First-principles data

Formula, Symmetry, Case, Method, Remark, Result, experiment
Sr3GeTe, #156, -, DFT (PBEsol), -, volume 35.3 Å³ per atom, -
CoAl (cobalt aluminide), #12, -2% biaxial strain in the (010) plane, DFT (PBE), -, "density of states within about 0.2 eV of the Fermi level 0.675 states/eV per atom; spin polarisation near the Fermi level -21.44 %; largest spin moment on one atom 0.557 μB; energy relative to the unstrained cell 10.09 meV/atom; mean in-plane stress, positive in tension -6.804 GPa", -
wurtzite beryllium telluride, #186, -, DFT (PBEsol), -, lowest optical phonon at the zone centre (negative if imaginary) 65.55 cm⁻¹; mean electronic relative permittivity 7.493, "BeTe (zinc blende, F-43m): electronic permittivity 7 (298 K, infrared reflection)"
K4P3Br3, Cm, -, HSE06@PBE, -, calculated band gap 2.64 eV, -
In4Al2As5Sb, #1, -, PET-OMat-S+D3(BJ) (machine-learned potential), -, formation energy -0.17 eV per atom, -
In3Sb, #25, -3.6% biaxial strain in the (100) plane, DFT-LDA, doubtful, density of states within about 0.2 eV of the Fermi level 0.537 states/eV per atom; mean Fermi velocity 8.273 10⁵ m/s; energy relative to the unstrained cell 18.59 meV/atom, -
cesium bismuth bromide perovskite, -, +4.5% uniaxial strain along [1-100], PBE+D4, -, hole mass (harmonic mean over directions) 1.067 m_e, -
Mg2CdZn5S8, R3m, -, PET-OMat-S (machine-learned potential), -, shear modulus (Hill average) 26.16 GPa; Young's modulus (Hill average) 68.74 GPa; elastic constant C11 98.81 GPa; elastic constant C12 45.31 GPa; elastic constant C13 37.41 GPa; elastic constant C33 116.2 GPa, -